DFT results

We ran PET-OMat-S (machine-learned potential) on MgGeN2 (space group I-42d) (at 6 GPa) and found that its lowest zone-centre optic mode frequency (negative when imaginary) is 248.9 cm^-1, its Tr(κL)/3 at 300 K is 59.52 W m-1 K-1, its lattice thermal conductivity perpendicular to the c axis at 300 K is 58.95 W m-1 K-1, its lattice thermal conductivity parallel to c (300 K) is 60.67 W m-1 K-1 and its isotropic average of the lattice thermal conductivity tensor at 300 K in the absence of isotopic disorder is 65.98 W m-1 K-1. When cubic ordered InP0.75As0.25 (space group P-43m) is calculated with DFT-r2SCAN, the lowest zone-centre optic mode frequency (negative when imaginary) is 62.74 cm^-1, the Tr(κL)/3 at 300 K is 44.74 W m-1 K-1 and the isotropic average of the lattice thermal conductivity tensor at 300 K in the absence of isotopic disorder is 44.96 W m-1 K-1.